{"formula": "rhombohedral FOY", "case": "Pt_{Y}", "xc": "HSE06", "shortest Pt–O separation, defect charge 0 [Å]": 1.89, "Pt off-site displacement, q = 0 [Å]": 1.08, "shortest Pt–O separation, defect charge -1 [Å]": 1.97, "Pt off-site displacement, q = -1 [Å]": 1.14, "shortest Pt–O separation, defect charge -3 [Å]": 2.01, "Pt off-site displacement, q = -3 [Å]": 1.16}
{"formula": "HfO₄Si", "sg": "I4₁/amd, No. 141", "case": "Ptᵢ", "xc": "HSE06", "shortest Pt–O separation, defect charge +4 [Å]": 1.98, "shortest Pt–O separation, defect charge +3 [Å]": 1.97, "shortest Pt–O separation, defect charge +2 [Å]": 1.96, "shortest Pt–O separation, defect charge +1 [Å]": 2.00, "shortest Pt–O separation, defect charge 0 [Å]": 1.99, "shortest Pt–Si separation, defect charge -2 [Å]": 2.20}
{"formula": "rhombohedral BaO₃Ti", "case": "Pt_{Ba}", "xc": "r2SCAN", "remark": "this charge state isn't settled", "shortest Pt–O separation, defect charge +1 [Å]": 1.95, "Pt off-site displacement, q = +1 [Å]": 1.36, "shortest Pt–O separation, defect charge 0 [Å]": 2.05, "Pt off-site displacement, q = 0 [Å]": 1.53}
{"formula": "C-type Dy₂O₃", "case": "Ptᵢ", "xc": "HSE06", "shortest Pt–O separation, defect charge +4 [Å]": 2.04, "shortest Pt–O separation, defect charge +3 [Å]": 2.06, "shortest Pt–O separation, defect charge +2 [Å]": 2.06, "shortest Pt–O separation, defect charge 0 [Å]": 1.94, "shortest Pt–O separation, defect charge -2 [Å]": 2.47}
{"formula": "ferroelectric LiNbO₃", "case": "Pt_{Li}", "xc": "r2SCAN", "remark": "this charge state isn't settled", "shortest Pt–O separation, defect charge +6 [Å]": 1.91, "Pt off-site displacement, q = +6 [Å]": 0.21}